DFT results

compound & symmetry & method & density of states within about 0.4 eV of the Fermi energy [states/eV per atom] \\
\hline
Sn3Pd12W & P4/mmm & HISS & 0.381 \\